* Ta3Ca4NaS12 (space group P2_1/c): r2SCAN meta-GGA net spin moment 0.00 μB/atom
* LiBaSb (space group Pnma): r2SCAN+rVV10 net spin moment 0.00 μB/atom
* Pb2RuZr6 (space group P-62m): r2SCAN meta-GGA net spin moment 0.00 μB/atom
* NbTaAg2O6 (space group C2/m): r2SCAN meta-GGA net spin moment 0.00 μB/atom
* ThNb2O6 (space group C2/m): r2SCAN meta-GGA net spin moment 0.00 μB/atom
* TeF4 (space group P212121): r2SCAN meta-GGA net spin moment 0.00 μB/atom
* RhRbH3 (space group Pm-3m): r2SCAN meta-GGA net spin moment 0.00 μB/atom
* AlCoFeSi (space group F-43m): r2SCAN meta-GGA net spin moment 0.00 μB/atom
* PrRh2IrB2 (space group Cccm): r2SCAN+rVV10 (remark: 4f moments left out) net spin moment 0.00 μB/atom
* CoAgBaF6 (space group F-43m): r2SCAN+U net spin moment 0.00 μB/atom
* RuMgSi (space group I4mm): r2SCAN meta-GGA net spin moment 0.00 μB/atom
* LiMgGaSn (space group P4mm): r2SCAN meta-GGA net spin moment 0.00 μB/atom
* LuTe4 (space group P4/nmm): r2SCAN+rVV10 net spin moment 0.00 μB/atom
* NaBi2H2I (space group P-3m1): DFT-LDA net spin moment 0.00 μB/atom
* Fr2PoO3 (space group P-1): r2SCAN meta-GGA net spin moment 0.00 μB/atom
* Os2LaBaN4 (space group I4/mmm): r2SCAN meta-GGA net spin moment 0.00 μB/atom
* 3R-AgNiO2 (space group R-3m): GGA-PBE net spin moment 0.00 μB/atom
* SnNaP (space group P6_3mc): rev-vdW-DF2 net spin moment 0.00 μB/atom
* MnBi2Te4 (space group R-3m): r2SCAN+rVV10 net spin moment 0.00 μB/atom
* RbCdCO3F (space group P-6): r2SCAN meta-GGA net spin moment 0.00 μB/atom
* Hg2CaNa3 (space group P6/mmm): GGA-PBEsol net spin moment 0.00 μB/atom
* GaLiKCsF6 (space group R-3m): r2SCAN meta-GGA net spin moment 0.00 μB/atom
* GdOsH6 (space group R3m): r2SCAN meta-GGA net spin moment 0.00 μB/atom
* Mo2TcB2 (space group P4/mbm): r2SCAN meta-GGA net spin moment 0.00 μB/atom
* VScO4 (space group P2/c): r2SCAN+rVV10 net spin moment 0.00 μB/atom
* CsCu2I3 (space group Cmcm): HSE06 hybrid DFT net spin moment 0.00 μB/atom
* AlAuS2 (space group Ibam): r2SCAN+D4 net spin moment 0.00 μB/atom
* ottemannite Sn2S3: HSE06+D3 net spin moment 0.00 μB/atom
* TiPt2Al3 (space group Pn-3m): r2SCAN meta-GGA net spin moment 0.29 μB/atom
* ScTlOF2 (space group P4/mmm): GGA-PBEsol net spin moment 0.00 μB/atom
* AsI3 (space group R-3): HSE06+D3 net spin moment 0.00 μB/atom
* RhKGe (space group P4/nmm): optB88-vdW net spin moment 0.00 μB/atom